DFT results

* NaLaS2 (R3m, #160), same cell size and shape as LaInS2: DFT (PBEsol) (remark: without LO-TO splitting) highest zone-center phonon 233 cm-1
* NiTiSi2 (P4/nmm, #129): PET-OMat-S (machine-learned potential) (remark: without LO-TO splitting) highest zone-center phonon 384 cm-1
* Sn2Si2CGe3 (Amm2), -4.5% uniaxial strain along [001]: DFT (PBEsol) (remark: without LO-TO splitting) highest zone-center phonon 524 cm-1
* Cd3ZnSeTe3 (R3m), -0.75% biaxial strain in the (10-10) plane: SevenNet-0 (machine-learned potential) (remark: without LO-TO splitting) highest zone-center phonon 189 cm-1
* Al5In2P7 (I-4m2, #119): PET-OMat-S+D3(BJ) (machine-learned potential) (remark: without LO-TO splitting) highest zone-center phonon 467 cm-1
* orthorhombic WP, (001) biaxial strain, ε = +1.5%: r2SCAN meta-GGA (remark: without LO-TO splitting) highest zone-center phonon 420 cm-1
* K2RbCsBr4 (P2/m, #10): DFT (PBEsol) (remark: without LO-TO splitting) highest zone-center phonon 122 cm-1
* In2ZnS2Se2 (P1, #1), P = 4 GPa: PET-OMat-S+D3(BJ) (machine-learned potential) (remark: without LO-TO splitting) highest zone-center phonon 330 cm-1
* CoTiGe (P6_3/mmc, #194): PET-OMat-S (machine-learned potential) (remark: without LO-TO splitting) highest zone-center phonon 330 cm-1
* AuPd2V (P4/mmm, #123): DFT (PBEsol) (remark: without LO-TO splitting) highest zone-center phonon 277 cm-1
* HfCdO3 (R-3, #148): DFT (PBEsol) (remark: without LO-TO splitting) highest zone-center phonon 640 cm-1
* RbAsH2 (Imm2): r2SCAN meta-GGA (remark: without LO-TO splitting) highest zone-center phonon 2137 cm-1